DFT results

## Ba-doped polar orthorhombic ZrO₂ (Pca2₁) with Ba on 6.25% of cation sites and charge-compensating vacancies on 3.12% of O sites, Zr₃₀Ba₂O₆₂ SQS supercell, one configuration, matched to the polar phase's (001) plane at -2% biaxial strain, own lowest-energy orientation
HSE06 on r2SCAN+rVV10 geometries results
remark: not checked against measurements
highest occupied level relative to that of the polar Pca2_1 film, aligned at the anions: -0.08 eV
conduction band edge relative to that of the polar Pca21 film, with levels aligned at the anions: -0.05 eV